Calculated properties

- ordered Mg0.2Zn0.8Sc(101) (space group P4/mmm), 9.7 Å slab: DFT (r2SCAN) vacuum work function 3.66 eV
- Pd3PtGe2 (space group C2/c), (001) surface, 5.7 Å film: DFT (PBEsol) (remark: doubtful: this method may have relaxed the cell to another structure than the given one) vacuum work function 4.75 eV
- Y2IrSi(010) (space group Amm2), 6.2 Å slab: optB88-vdW vacuum work function 3.28 eV
- BaPdNiGa(11-20) (space group R3m), 4.3 Å slab: vdW-DF-cx vacuum work function 3.48 eV
- Fe5Si(10-10) (space group P-3m1), 13.6 Å slab: DFT (PBEsol) vacuum work function 4.35 eV
- Ba2YS3 (space group C2/m), (010) surface, 18.9 Å film: DFT (PBEsol) vacuum work function 2.63 eV
- TiTa8(100) (space group I4/mmm), 4.9 Å slab: hybrid DFT (HSE06) vacuum work function 3.72 eV
- WMoS2Se2, substitutional arsenic impurity at the sulfur site (next to 2 Mo and 1 W) in a sheet, 1 in every 12 substituted: DFT-LDA (remark: doubtful) vacuum work function 5.45 eV
- AuAsTe(100) (space group C2/m), 17.7 Å slab: DFT (r2SCAN) vacuum work function 4.73 eV
- Zr4C2SbS(11-20) (space group P-6m2), 5.1 Å slab: DFT (r2SCAN) vacuum work function 3.61 eV
- ScRu4Sn6 (space group I-42m), (001) surface, 9.8 Å film: DFT (PBEsol) vacuum work function 4.71 eV
- Ba9In4(101) (space group I4/m), 5.4 Å slab: DFT (r2SCAN) vacuum work function 2.25 eV
- L12 ZrAl3(111), 4.7 Å slab: DFT-LDA vacuum work function 4.44 eV; vs measured: ZrAl3 (phase not stated): work function = 3.31 eV (1400 K, approximate)
- Ag5Se2S(100) (space group Imm2), 8.8 Å slab: hybrid DFT (HSE06) (remark: doubtful: the cells may differ in a second way, such as a distortion that only some of them made, so their differences needn't come from the stated change) vacuum work function 5.61 eV
- Hf2FeCu(110) (space group Fm-3m), 6.7 Å slab: r2SCAN+rVV10 vacuum work function 4.22 eV
- Sc4ZrCu5(101) (space group P4/mmm), 12.6 Å slab: r2SCAN+rVV10 vacuum work function 3.68 eV